Computed values

Calculations on BaF₂ (space group Fm3̄m, #225) (cubic fluorite, shear plane (111), shear direction [112̄], all other σij = 0) with r2SCAN (remark: on a k-mesh that may miss the band edges) yield a computed band gap (at 0% shear strain) of 7.41 eV, a computed band gap (at 1.4% shear strain) of 7.40 eV, a computed band gap (at 3.5% shear strain) of 7.38 eV, a computed band gap (at 7% shear strain) of 7.31 eV, a computed band gap (at 10.5% shear strain) of 7.21 eV and a computed band gap (at 14% shear strain) of 7.09 eV.
With PBE0-D3(BJ)//ωB97X-D3(BJ), we obtain for an intermediate of the gas-phase ligand exchange Sc(Me-amd)Cp2 + AlH3 → ScH(Me-amd)Cp + AlH2Cp (singlet, with both the old and the new bonds; Me-amd: N,N'-dimethylacetamidinate) (remark: not checked against measurements) an enthalpy at 298 K relative to the separated reactants of -57.0 kJ/mol.
Calculations on Zr substituting for Ni at the Σ5 (210)[001] symmetric tilt grain boundary in CsCl-type NiAl (one Zr atom per 0.37 nm² of boundary, pulled along its normal at 0 K with the lateral lattice held, 88-site bicrystal 5.7 Å across at its narrowest with boundaries 14 Å apart) with r2SCAN (remark: not checked against measurements; a rearranged structure's, as it gave way in part first, so it may depend much on the loading steps; usually a few % past an instability) yield an ideal tensile strength (the highest normal stress) of 14.5 GPa.
With r2SCAN+rVV10, we obtain for the reaction NH3(g) → N(surface) + 3/2 H2(g) on Rh(111) + 12.1 N/nm² (adsorbed on the bare surface) (cell area 0.75 nm²) (remark: this method missed its lab check; a rebuilt layer, which a real surface needn't reach; r2SCAN+rVV10's magnetism here may be an artefact) a mean reaction energy (from zero up to this coverage) of 1.23 eV.
Calculations on a Ga atom (bonded to 5 O; 3.30 Å from the defect) at an O vacancy (charge +2; the missing O was bonded to 2 In and 1 Ga; nearest metals In at 2.1 Å, Ga at 2.2 Å, In at 2.5 Å, In at 2.9 Å and In at 3.1 Å) in amorphous indium-gallium oxide (1:2 In:Ga) with r2SCAN (remark: such values missed their lab check; a learned potential made the glass; includes a lasting rearrangement of the glass) yield a quadrupole coupling C_Q of ⁷¹Ga of 20.2 MHz and a field-gradient asymmetry η of 0.29.
Calculations on a bilayer of GaSe-type Ga2SSe (Se-Ga-Ga-S from the bottom) on ZrS2 in AbC BaaB stacking (anion positions in capital letters, lowest plane first, strained to remove the lattice mismatch) with LDA (remark: not checked against measurements) yield a valence band maximum relative to the vacuum above of -6.200 eV and a conduction band minimum relative to the vacuum above of -5.763 eV.
With PBEsol, we obtain for 2D α-In₂Se₃-like GaInSe₂Te with the bottom-to-top atomic sequence Se-Ga-Te-In-Se (AbBaC polar variant, separately relaxed lattice constant, reference polar form with tetrahedral metal at the bottom) (remark: not checked against measurements; rough, as the gap is nearly or fully closed; the gap closes away from the polar form, so it's sensitive to the k-mesh) an energy relative to the polar form of -0.48 meV per 5-atom cell.
Calculations on the Tc_{Al} defect in alpha-Al₂O₃ (space group R3̄c, #167) (charge -1, spin 1/2, about C3 symmetry, nucleus: Al with 6 O at 1.85 to 2.00 Å, 3.54 Å from the atom with the most spin, mean of 3 alike) with PBEsol on HSE06 geometries yield a quadrupole coupling eQVzz/h of ²⁷Al of -5.80 MHz and a net spin on the atom (in its Voronoi cell) of 0.001 electrons.
With HSE06, we obtain for interstitial H near the Al₂SiO₅/GaN(0001) interface (N-face (0001̄) GaN/amorphous Al₂SiO₅ interface 2, 2.8 Å on the a-Al₂SiO₅ side, bonded to 1 O in charge state +1, to 1 Al in charge state -1) (remark: one site in one model; a metastable level; not converged with the cell's size; this method missed its lab check) a transition level above valence band of GaN (0/-1) of 1.54 eV, a transition level below conduction band of GaN (0/-1) of 1.67 eV, a transition level above valence band of amorphous Al2SiO5 (0/-1) of 2.45 eV and a transition level below conduction band of amorphous Al2SiO5 (0/-1) of 3.26 eV.
Calculations on HCOOH(ads) → CHOH(ads) + O(ads) on Me-amd-precovered (2.5 nm⁻²) Ir(111) (1.61 nm² cell, Me-amd: N,N'-dimethylacetamidinate) with harmonic transition-state theory on optB88-vdW//rev-vdW-DF2 (remark: the same calculation in rev-vdW-DF2 missed its lab check on clean surfaces' barriers; any barrier to entering the layer is left out) yield a log10 of the reaction probability per collision from the gas (300 °C, if the layer doesn't block it) of -5.4.
Calculations on the gas-phase dissociative ionization e⁻ + Ti(OMe)3(SMe) → Ti(OMe)3 + SMe⁺ (rearranged) + 2 e⁻ with ωB97M-V//ωB97X-D3(BJ) (remark: not checked against measurements) yield a thermochemical threshold energy at 0 K of 10.57 eV.
With HSE06 on r2SCAN geometries, we obtain for an O atom (bonded to 3 In; 3.19 Å from the defect) at interstitial H (charge -1; as H on metal; nearest metals In at 1.7 Å, In at 3.1 Å, In at 3.1 Å, In at 3.2 Å and In at 3.5 Å) in amorphous In2O3 (remark: such values missed their lab check; a learned potential made the glass; usually not the lowest form at this charge; includes a lasting rearrangement of the glass) a quadrupole coupling C_Q of ¹⁷O of 4.37 MHz.
Calculations on the reaction Si-C + HCl → Si-Cl + H-C of one molecule with one Si-C bond in hydrogenated amorphous SiC with 42 atomic percent hydrogen (simulated as Si₄₀C₄₄H₆₀) (at one 1.9 Å bond picked for a low transition state, with the attacked Si bonded to 4 C, and the leaving C to 4 Si at angles of 84°, 104° and 136° to the bond, in the product) with r2SCAN+rVV10 (remark: the glass is a bond-switching model) yield a Bader charge of the attacked Si of 2.74 e, a Bader charge of the leaving C of -2.08 e, a Bader charge of the molecule's Cl of -0.75 e and a Bader charge of the transferred H of 0.01 e.
With r2SCAN with a full core hole, we obtain for an O atom (neighbours Ga at 2.08 Å (which has 4 O), In at 2.09 Å (5 O), In at 2.14 Å (5 O), In at 2.50 Å (6 O); 2.47 Å from the defect) at an O vacancy (charge +2; the missing O was bonded to 1 In, 1 Ga and 1 Zn; nearest metals Ga at 2.2 Å, In at 2.5 Å, Zn at 2.6 Å, In at 3.1 Å and Ga at 3.5 Å) in a-In–Ga–Zn–O with cation ratio In:Ga:Zn = 3:2:1 (1 eV broadening, energies calibrated against the measured ZnO peak) (remark: such values missed their lab check; a learned potential made the glass) an onset of the O K-edge absorption (where the cross-section reaches 0.25 Mb) of 531.52 eV, a centroid of the O K-edge absorption (over 528 to 548 eV) of 538.35 eV, a peak energy of the O K-edge absorption (1st of 4 peaks) of 532.7 eV, a peak energy of the O K-edge absorption (2nd of 4 peaks) of 536.6 eV, a peak energy of the O K-edge absorption (3rd of 4 peaks) of 538.8 eV and a peak energy of the O K-edge absorption (4th of 4 peaks) of 545.2 eV.
Calculations on an O vacancy near the interface of amorphous Al₂O₃ on cubic bixbyite In₂O₃(001) (7.2 Å on the In₂O₃ (bixbyite) side of interface 2, site bonded to 4 indium atoms) with HSE06 (remark: one site in one model) yield a net spin moment (charge state 0) of 0.00 μB and a shortest distance across the vacancy, In-In (charge state 0) of 3.35 Å.
Calculations on the O_{As}–Hᵢ pair in AlAs (charge +2, atom: As with 4 Al at 2.40 to 2.53 Å, 2.9 Å from the defect) with r2SCAN yield a Bader charge of As (ground state) of -1.99 e and a change in the Bader charge of As (from the perfect crystal) of 0.00 e.